First-principles data

Calculations on Hf<sub>4</sub>TiC<sub>5</sub> (space group R-3m) with DFT (r2SCAN) yield a D<sub>calc</sub> of 11.34 g/cc, a formation energy ΔE<sub>cp</sub> relative to the most competing phases of 29 meV per atom, a cohesive energy (E<sub>coh</sub>) of 7.86 eV/atom and a total density of states (TDOS) at E<sub>F</sub> of 0.12 per eV per atom.

With DFT (r2SCAN), we obtain for MnFe7 (space group I4/mmm) a D<sub>calc</sub> of 7.59 g/cc, a formation energy ΔE<sub>cp</sub> relative to the most competing phases of 59 meV per atom, a cohesive energy (E<sub>coh</sub>) of 4.43 eV/atom and a total density of states (TDOS) at E<sub>F</sub> of 0.66 per eV per atom.

Calculations on In<sub>2</sub>TeS<sub>2</sub> (space group R3m) with r2SCAN+rVV10 yield a D<sub>calc</sub> of 5.15 g/cc, a formation energy ΔE<sub>cp</sub> relative to the most competing phases of 64 meV per atom and a cohesive energy (E<sub>coh</sub>) of 3.38 eV/atom.

With r2SCAN+rVV10, we obtain for InMo3Te3 (space group P63/m) a D<sub>calc</sub> of 7.35 g/cc, a formation energy ΔE<sub>cp</sub> relative to the most competing phases of -9 meV per atom and a cohesive energy (E<sub>coh</sub>) of 4.30 eV/atom.

With r2SCAN+D4, we obtain for LaAsP<sub>4</sub> (space group P2<sub>1</sub>/m) a D<sub>calc</sub> of 4.12 g/cc and a formation energy ΔE<sub>cp</sub> relative to the most competing phases of 8 meV per atom.

Calculations on Hf<sub>4</sub>BN<sub>3</sub> (space group Pm-3m) with DFT (r2SCAN) yield a D<sub>calc</sub> of 13.15 g/cc, a formation energy ΔE<sub>cp</sub> relative to the most competing phases of 0 meV per atom, a cohesive energy (E<sub>coh</sub>) of 7.42 eV/atom and a total density of states (TDOS) at E<sub>F</sub> of 0.26 per eV per atom.

With r2SCAN+U, we obtain for CsMgFeF<sub>6</sub> (space group Imma) a D<sub>calc</sub> of 3.91 g/cc and a formation energy ΔE<sub>cp</sub> relative to the most competing phases of -19 meV per atom.

With DFT (PBEsol), we obtain for TiGe (space group Pnma) a D<sub>calc</sub> of 6.41 g/cc, a formation energy ΔE<sub>cp</sub> relative to the most competing phases of 31 meV per atom and a total density of states (TDOS) at E<sub>F</sub> of 0.23 per eV per atom. Measurements on TiGe (orthorhombic, Pmm2) find a density of 5.86 g/cm³.

Calculations on half-Heusler magnesium silver antimonide with DFT (r2SCAN) yield a D<sub>calc</sub> of 5.72 g/cc and a cohesive energy (E<sub>coh</sub>) of 2.62 eV/atom.

With DFT (r2SCAN), we obtain for Ba<sub>3</sub>P<sub>2</sub>S<sub>8</sub> (barium orthothiophosphate) (space group P-3m1) a D<sub>calc</sub> of 3.60 g/cc, a formation energy ΔE<sub>cp</sub> relative to the most competing phases of 7 meV per atom and a cohesive energy (E<sub>coh</sub>) of 4.30 eV/atom.

Calculations on BaZn<sub>2</sub>O<sub>3</sub> (space group Cmc2<sub>1</sub>) with DFT (r2SCAN) yield a D<sub>calc</sub> of 5.87 g/cc, a formation energy ΔE<sub>cp</sub> relative to the most competing phases of 8 meV per atom and a cohesive energy (E<sub>coh</sub>) of 4.30 eV/atom.

Calculations on Fe<sub>4</sub>Ti<sub>2</sub>O<sub>9</sub> (space group P1) with DFT (r2SCAN) yield a D<sub>calc</sub> of 5.01 g/cc, a formation energy ΔE<sub>cp</sub> relative to the most competing phases of 23 meV per atom and a cohesive energy (E<sub>coh</sub>) of 5.84 eV/atom.

With vdW-DF3-opt2, we obtain for Hf<sub>2</sub>NbTe<sub>2</sub> (space group I4/mmm) a D<sub>calc</sub> of 9.90 g/cc, a formation energy ΔE<sub>cp</sub> relative to the most competing phases of -27 meV per atom and a total density of states (TDOS) at E<sub>F</sub> of 0.45 per eV per atom.

Calculations on Li<sub>2</sub>Ti<sub>6</sub>O<sub>13</sub> (lithium hexatitanate) (space group C2/m) with DFT (r2SCAN) yield a D<sub>calc</sub> of 3.25 g/cc, a formation energy ΔE<sub>cp</sub> relative to the most competing phases of 27 meV per atom and a cohesive energy (E<sub>coh</sub>) of 6.41 eV/atom.

Calculations on CoC6H2O4N2·4H2O (space group C2/c) with r2SCAN+rVV10 yield a D<sub>calc</sub> of 2.01 g/cc, a formation energy ΔE<sub>cp</sub> relative to the most competing phases of 139 meV per atom and a cohesive energy (E<sub>coh</sub>) of 4.72 eV/atom.

With r2SCAN+U, we obtain for RbFeIO<sub>6</sub> (space group P312) a D<sub>calc</sub> of 4.18 g/cc and a formation energy ΔE<sub>cp</sub> relative to the most competing phases of 52 meV per atom.